{"formula": "y-yttrium disilicate", "case": "(001) plane strained biaxially by +1%", "xc": "DFT-HSE06", "computed smallest direct gap [eV]": 7.122}
{"formula": "orthorhombic ordered Ba0.5Ca0.5TiO3", "sg": "Pmm2", "xc": "DFT-HSE06", "computed smallest direct gap [eV]": 3.977}
{"formula": "Cu3TeSe3Br", "sg": "R3m", "xc": "DFT-HSE06", "computed smallest direct gap [eV]": 1.599}
{"formula": "tetragonal Pb2ZnSTe2", "sg": "I4/mmm", "case": "fixed Pb2CdSTe2 cell", "xc": "DFT-HSE06", "computed smallest direct gap [eV]": 1.600}
{"formula": "hexagonal hafnium disulfide", "sg": "P6_3/mmc", "case": "fixed TiS2 cell", "xc": "HSE06+D3(BJ)", "computed smallest direct gap [eV]": 1.527}
{"formula": "hexagonal calcium fluoride", "sg": "P6_3/mmc", "case": "under 4 GPa", "experiment": "CaF2 (fluorite, Fm-3m) at ambient pressure: smallest direct gap = 11.7 eV (single crystal, Γ15-Γ1 interband transition, above exciton peak, reflection spectra)", "xc": "DD-RSH-CAM", "computed smallest direct gap [eV]": 11.95}
{"formula": "MgAl2O4 spinel", "sg": "Fd-3m", "xc": "DFT-HSE06", "computed smallest direct gap [eV]": 7.218, "hole mass (harmonic mean over directions) [m_e]": 2.515}
{"formula": "cubic krypton", "sg": "Fm-3m", "experiment": "Kr (solid, Fm-3m): band gap = 11.7 eV (20 K, optical absorption)", "xc": "DD-RSH-CAM", "computed smallest direct gap [eV]": 12.56}
{"formula": "tetragonal Tl2GaAl2N5", "sg": "I-4m2", "xc": "DFT-HSE06", "computed smallest direct gap [eV]": 0.700}
{"formula": "tetragonal phosphorus pentachloride", "sg": "P4/nmm", "xc": "v2-sregTM", "computed smallest direct gap [eV]": 1.385}
{"formula": "monoclinic Cu2HgGeSeTe3", "sg": "Cm", "xc": "DFT-HSE06", "remark": "doubtful", "computed smallest direct gap [eV]": 0.365}
{"formula": "LaAuO2", "sg": "Pnnm", "case": "+1.5% biaxial strain in the (010) plane, other dimensions held", "xc": "DFT-HSE06", "computed smallest direct gap [eV]": 3.475, "energy relative to the unstrained cell [meV/atom]": 3.924, "mean in-plane stress, positive in tension [GPa]": 2.754}